Calculated properties

We ran optB88-vdW//rev-vdW-DF2 on the reaction Ru(acac)2(CO)2* → Ru(acac)2(CO)* + CO* on Ru(10-15) (acac: acetylacetonate) (remark: the same calculation in rev-vdW-DF2 missed its lab check; no saddle, as the path falls straight to the products; the top lies below the separated reactants or products) and found that its energy of the proposed path's top above the adsorbed reactant is -0.11 eV and its energy of the proposed path's top relative to the gas-phase reactant is -3.64 eV.

When Nb on the Hf site paired with a native O interstitial in monoclinic HfO2 (charge -2, spin 1/2, about C1 symmetry, nucleus: Hf with 7 O at 2.04 to 2.24 Å, 4.14 Å from the atom with the most spin) is calculated with hybrid DFT (HSE06) (remark: hardly checked against measurements for such a metal; the isotropic part lacks core polarization), the principal ¹⁷⁷Hf hyperfine value (smallest in size) is 3.57 MHz, the principal ¹⁷⁷Hf hyperfine value (middle in size) is 3.62 MHz and the principal ¹⁷⁷Hf hyperfine value (largest in size) is 4.67 MHz.

When a Ga atom (bonded to 5 O; 3.62 Å from the defect) (the higher in coupling of 2 such) at an O vacancy (charge 0; the missing O was bonded to 1 In and 2 Ga; nearest metals In at 1.3 Å, Ga at 1.8 Å, Ga at 2.4 Å, In at 3.3 Å and Zn at 3.5 Å) in amorphous InGaZnO_x (In/Ga/Zn molar ratio 2/3/1) is calculated with HSE06 on r2SCAN geometries (remark: such values missed their lab check; a learned potential made the glass; the sign means little, as η is near 1), the quadrupole coupling C_Q of ⁷¹Ga is -10.8 MHz.

When a vacancy on the Si site near the Al2O3-on-4H-SiC(0001) interface (3-C, 1-O bonded site 0.8 Å into 4H-SiC from interface 1, Si face (0001) against Al2O3) is calculated with DFT (r2SCAN) (remark: one site in one model; a metastable level in HSE06; the defect moves or rebonds away from this site; includes a wider rearrangement of the stack; a broken-symmetry spin state; the same calculation in HSE06 missed its lab check), the transition level above valence band of 4H-SiC (0/-1) is 0.79 eV.